Formula & Space group & Case & Method & Result \\
\hline
hexagonal HCoOCl & P6$_{3}$mc, #186 & - & PBEsol+DMFT & largest long-lived d-shell local moment in the paramagnetic state 2.889 Bohr magnetons; largest instantaneous d-shell magnetic moment 2.908 Bohr magnetons \\
tetragonal AlFe$_{3}$ & I4/mmm, #139 & (100) facet, film 6.0 angstroms in thickness & PBEsol+DMFT & largest long-lived d-shell local moment in the paramagnetic state 2.134 Bohr magnetons; largest instantaneous d-shell magnetic moment 2.518 Bohr magnetons \\
MnAuAg & I4mm & (110) surface, 4.7 Å film & PBEsol+DMFT & largest long-lived d-shell local moment in the paramagnetic state 4.019 Bohr magnetons; largest instantaneous d-shell magnetic moment 4.077 Bohr magnetons \\
CrRh5 & Cmmm & - & PBEsol+DMFT & largest long-lived d-shell local moment in the paramagnetic state 1.375 Bohr magnetons; largest instantaneous d-shell magnetic moment 2.537 Bohr magnetons; quasiparticle mass enhancement 1.734 \\